| Crystal | Symmetry | System | Functional | Remark | Result | experimental value |
|---|---|---|---|---|---|---|
| GaInAg2Se4(100) surface | I-4, #82 | 9.0 Å thick film | r2SCAN meta-GGA | - | electron affinity 4.93 eV | - |
| Co2SbAsSe2(001) surface | P21, #4 | 17.4 Å thick film | PET-OMat-S (machine-learned potential) | - | surface energy 0.77 J/m2 | - |
| MoCrCN(11-20) surface | P3m1, #156 | 5.6 Å thick film | DFT-LDA | doubtful | density of states within about 0.2 eV of the Fermi level 0.676 states/eV per atom | - |
| LaRh3B | Pm-3m | P substituting for B, 1 in 8 | SevenNet-l3i5 (machine-learned potential) | - | substitution energy -0.82 eV | - |
| ordered BiBr1.5I1.5 | Cm, #8 | 2D sheet, 2L | PBE+D3(BJ) | - | mean distance to the nearest neighbour 2.960 Å; height between the outermost atoms 10.55 Å; mean spacing of the layers 6.797 Å | - |
| GaAlAs2 | Cm | neutral Al-on-Ga antisite (site 2 of 4), 32-atom cell | GGA-PBEsol | - | mean outward shift of the defect site's first shell of neighbours -0.006 Å; largest shift of a host atom 0.007 Å | - |
| diamond cubic Si(111) surface | - | 12.6-Å-thick slab passivated with hydrogen | HSE06@PBE | - | calculated smallest direct gap 2.451 eV | bulk Si (Fd-3m): smallest direct gap 3.3 eV (approximate direct optical transition threshold) |
| Al5GaPAs5 | Pm, #6 | - | PBE+D3 | - | calculated band gap 1.35 eV | - |
| MoZrN2(11-20) surface | P-6m2, #187 | 5.9 Å thick film | GGA-PBEsol | - | work function 3.76 eV | - |
| InBP2 | R3m, #160 | substitutional lead impurity at the indium site, 1-in-7 replacement | GGA-PBEsol | - | density of states within about 0.4 eV of the Fermi level 0.212 states/eV per atom | - |
| PbNa2O2 | P212121, #19 | neutral oxygen vacancy (next to 5 Na and 1 Pb), supercell size: 40 atoms | rev-vdW-DF2 | - | calculated widest gap near the Fermi level 1.159 eV; calculated gap between filled and empty levels 0.876 eV | - |
| SnMgSb2(11-20) surface | R3m, #160 | 4.6 Å thick film | GGA-PBEsol | - | mean distance to the nearest neighbour 2.740 Å; distance between the film's outermost nuclei 3.350 Å; shortest distance between two atoms 2.720 Å | - |
| rock-salt KCl | Fm-3m | - | r2SCAN meta-GGA | - | lattice constant a 6.290 Å | a = 6.293 Å (fcc, 298 K) |
| rhombohedral LaOF(0001) surface | R-3m, #166 | 13.4 Å thick film | PW91 | - | ionization energy 5.62 eV | - |
| wurtzite AlP(10-10) surface | - | 16.7 Å thick film | rSCAN | doubtful: it includes the strain energy of another functional's geometry | surface energy 0.92 J/m2 | - |
| frohbergite (FeTe2) | - | neutral oxygen interstitial, supercell size: 24 atoms | r2SCAN meta-GGA | - | largest shift of a host atom 0.533 Å | - |
| Zn3CdS3Se | Cm, #8 | neutral zinc-on-cadmium antisite, +1.6% biaxial strain in the (001) plane of the ordered structure, 32-atom supercell, referenced to the pure elements | r2SCAN meta-GGA | - | defect formation energy -0.18 eV | - |
| HfSiTe(100) surface | P4/nmm, #129 | 7.3 Å thick film | r2SCAN meta-GGA | - | work function 4.37 eV | - |
| SnSiGeO6 | P1, #1 | - | GGA-PBE | - | shear modulus (Hill average) 20.13 GPa; Young's modulus (Hill average) 49.41 GPa; highest zone-centre vibration of the computed cell 969.3 cm⁻¹; energy of mixing from SnSi2O6 and SnGe2O6 in the C2 structure 5.128 meV/atom; Poisson's ratio (Hill average) 0.227; longitudinal speed of sound in a polycrystal 3.862 km/s | - |
| WS3 | P4/ncc, #130 | 2D sheet, 3L | PBE+rVV10L | - | electron affinity 4.78 eV | - |
| K2TiF6 | P-3m1 | - | GGA-PBE | - | shear modulus (Hill average) 12.33 GPa; Young's modulus (Hill average) 32.18 GPa; elastic constant C11 52.09 GPa; elastic constant C12 19.37 GPa; elastic constant C13 14.40 GPa; elastic constant C33 48.26 GPa | - |
| Cs4HfZrI12 | R-3m | neutral I vacancy (next to 1 Zr), 36-atom cell, from the pure elements | GGA-PBEsol | - | defect formation energy 2.40 eV | - |
| TiHfC(010) surface | Cmmm, #65 | 3.8 Å thick film | r2SCAN meta-GGA | - | density of states within about 0.2 eV of the Fermi level 1.104 states/eV per atom | - |
| HfTiN | Cmmm | (010) surface, 3.7 Å film | PET-OMat-S (machine-learned potential) | - | surface energy 2.35 J/m2 | - |